Task: estimate the r²SCAN result for BaMg2SbBi (Cm).
Answer: length of lattice vector a 8.372 Å, b 4.840 Å, c lattice constant 8.247 Å, mass per unit volume 5.135 g/cc, average nearest-neighbor distance 3.042 Å and mean Ba–neighbor distance (6 nearest neighbors) 3.558 Å

Task: estimate the r²SCAN result for AlB4N3P2 (R3m) (-1% biaxial strain in the (0001) plane).
Answer: length of lattice vector a 2.931 Å, c lattice constant 36.17 Å, mass per unit volume 3.224 g/cc, average nearest-neighbor distance 1.712 Å, d_min(B–first shell) 1.537 Å and longest B bond length in the first coordination shell 1.955 Å

Q: What does r²SCAN give for Zr4CN (Cmmm)?
A: The length of lattice vector a is 7.702 Å, the b is 7.731 Å, the c lattice constant is 3.355 Å, the mass per unit volume is 6.500 g/cc, the average nearest-neighbor distance is 2.288 Å and the mean Zr–neighbor distance (3 nearest neighbors) is 2.294 Å.

Q: What does r2SCAN+D3(BJ) give for TiZr3Se2Te6 (P2/m) (+1% biaxial strain in the (001) plane)?
A: The length of lattice vector a is 9.515 Å, the b is 3.922 Å, the c lattice constant is 9.428 Å, the mass per unit volume is 5.877 g/cc, the average nearest-neighbor distance is 2.764 Å and the d_min(Se–first shell) is 2.682 Å.

Q: What does r²SCAN give for YLa3S6 (P3m1) (-1% biaxial strain in the (11-20) plane)?
A: The length of lattice vector a is 4.565 Å, the c lattice constant is 14.17 Å, the mass per unit volume is 4.485 g/cc, the average nearest-neighbor distance is 2.823 Å, the d_min(S–first shell) is 2.711 Å and the longest S bond length in the first coordination shell is 3.701 Å.

Task: estimate the r2SCAN+D3(BJ) result for Nb2CSe2 (R-3m).
Answer: length of lattice vector a 3.320 Å, c lattice constant 27.23 Å, mass per unit volume 6.819 g/cc and average nearest-neighbor distance 2.391 Å

Q: What does r²SCAN give for LaNaTe2 (R-3m)?
A: The length of lattice vector a is 4.644 Å, the c lattice constant is 22.43 Å, the mass per unit volume is 4.958 g/cc and the average nearest-neighbor distance is 3.254 Å.

Task: estimate the r²SCAN result for TlAgGeF6 (P312) (-3% biaxial strain in the (0001) plane).
Answer: length of lattice vector a 5.708 Å, mass per unit volume 5.200 g/cc, average nearest-neighbor distance 1.980 Å, d_min(Ge–first shell) 1.805 Å, longest Ge bond length in the first coordination shell 1.805 Å and lattice strain perpendicular to the (0001) planes 5.432 %

Q: What does r²SCAN give for PtCaAs2O8 (C2/m) (-1% biaxial strain in the (001) plane)?
A: The length of lattice vector a is 7.926 Å, the b is 5.405 Å, the c lattice constant is 7.194 Å, the mass per unit volume is 5.531 g/cc, the average nearest-neighbor distance is 1.768 Å and the longest O bond length in the first coordination shell is 1.728 Å.

Q: What does r²SCAN give for ordered CdS0.6Te0.4 (Imm2)?
A: The length of lattice vector a is 4.348 Å, the b is 21.86 Å, the c lattice constant is 6.086 Å, the mass per unit volume is 5.245 g/cc and the average nearest-neighbor distance is 2.602 Å.

Q: What does r²SCAN give for Mg3Ga (Pm-3m)?
A: The length of lattice vector a is 4.305 Å, the mass per unit volume is 2.968 g/cc and the average nearest-neighbor distance is 3.044 Å.

Q: What does r²SCAN give for Cu4MgP2 (P42/mnm) (-1.6% biaxial strain in the (001) plane)?
A: The length of lattice vector a is 7.004 Å, the c lattice constant is 3.803 Å, the mass per unit volume is 6.061 g/cc, the average nearest-neighbor distance is 2.327 Å, the d_min(Mg–first shell) is 2.676 Å and the longest Mg bond length in the first coordination shell is 3.184 Å.

Q: What does r²SCAN give for AlIn5As6 (P3m1)?
A: The length of lattice vector a is 4.257 Å, the c lattice constant is 21.03 Å, the mass per unit volume is 5.286 g/cc, the average nearest-neighbor distance is 2.593 Å, the d_min(In–first shell) is 2.624 Å and the longest In bond length in the first coordination shell is 2.660 Å.

Task: estimate the r²SCAN result for PdV2 (P4/nmm).
Answer: length of lattice vector a 2.971 Å, c lattice constant 9.381 Å, mass per unit volume 8.352 g/cc, average nearest-neighbor distance 2.569 Å and shortest Pd nearest-neighbor distance 2.581 Å

Task: estimate the r²SCAN result for GaInB2N4 (I-42m) (+0.8% uniaxial strain along [001]).
Answer: length of lattice vector a 4.077 Å, c lattice constant 8.905 Å, mass per unit volume 5.881 g/cc, average nearest-neighbor distance 1.751 Å, d_min(B–first shell) 1.666 Å and longest B bond length in the first coordination shell 1.666 Å

Task: estimate the r²SCAN result for WTa3 (Pm-3n).
Answer: length of lattice vector a 5.219 Å, mass per unit volume 16.98 g/cc and average nearest-neighbor distance 2.686 Å